Within RPBE, O at the Σ11 STGB (boundary plane (113), tilt axis [1-10]) in fcc Cu (with 1.18 solute atoms per square nanometre) (remark: the same calculation in r2SCAN missed its lab check) is found to have a minimum segregation energy over all sites, relative to the most stable bulk Cu site (negative if bound) of -0.58 eV.